{"formula": "HfZrS3Se", "sg": "C2/m", "xc": "MACE-MPA-0+D3(BJ) (machine-learned potential)", "lowest ω_opt(Γ) (< 0 if imaginary) [cm^-1]": 24.57}
{"formula": "Hf₆Sn₂Ge", "sg": "No. 189", "xc": "DFT-PBEsol", "lowest ω_opt(Γ) (< 0 if imaginary) [cm^-1]": 80.51}
{"formula": "Ca₂AlSi", "sg": "No. 38", "xc": "DFT (LDA)", "lowest ω_opt(Γ) (< 0 if imaginary) [cm^-1]": 152.5}
{"formula": "SrPbSe₂", "sg": "No. 123", "xc": "DFT-PBEsol", "lowest ω_opt(Γ) (< 0 if imaginary) [cm^-1]": 39.06}
{"formula": "Ni2InTe", "sg": "Pbcm", "xc": "PET-OMat-S (machine-learned potential)", "lowest ω_opt(Γ) (< 0 if imaginary) [cm^-1]": 66.02}
{"formula": "TaV₂Fe₃", "sg": "No. 123", "xc": "PET-OMat-S (machine-learned potential)", "lowest ω_opt(Γ) (< 0 if imaginary) [cm^-1]": 91.87}
{"formula": "Ra₂TeF₂", "sg": "No. 139", "xc": "PET-MAD-S 1.6 (machine-learned potential)", "lowest ω_opt(Γ) (< 0 if imaginary) [cm^-1]": 49.10}
{"formula": "RbNa₄I₅", "sg": "No. 12", "xc": "DFT-PBEsol", "lowest ω_opt(Γ) (< 0 if imaginary) [cm^-1]": 33.13}
{"formula": "D022 WNi₃", "xc": "MACE-MPA-0 (machine-learned potential)", "lowest ω_opt(Γ) (< 0 if imaginary) [cm^-1]": 143.3}
{"formula": "Co₂PtTe₆", "sg": "No. 162", "xc": "PET-OMat-S (machine-learned potential)", "lowest ω_opt(Γ) (< 0 if imaginary) [cm^-1]": 74.46}
{"formula": "Au₂Sn₂Sb", "sg": "No. 36", "xc": "PET-OMAD-S (machine-learned potential)", "lowest ω_opt(Γ) (< 0 if imaginary) [cm^-1]": 24.84}
{"formula": "La₃Bi₂Te", "sg": "No. 71", "xc": "DFT-PBEsol", "lowest ω_opt(Γ) (< 0 if imaginary) [cm^-1]": 48.83}
{"formula": "CsSrSbBr₆", "sg": "No. 149", "xc": "PET-MAD-S 1.6 (machine-learned potential)", "lowest ω_opt(Γ) (< 0 if imaginary) [cm^-1]": 15.56}
{"formula": "TaCoNi₂", "sg": "No. 119", "xc": "DFT-PBEsol", "lowest ω_opt(Γ) (< 0 if imaginary) [cm^-1]": 162.6}
{"formula": "MgBrAt", "sg": "No. 12", "xc": "PET-MAD-S 1.6+D3(BJ) (machine-learned potential)", "lowest ω_opt(Γ) (< 0 if imaginary) [cm^-1]": 44.69}
{"formula": "Ta₄VMn₅", "sg": "No. 123", "xc": "PET-OMat-S (machine-learned potential)", "lowest ω_opt(Γ) (< 0 if imaginary) [cm^-1]": 50.02}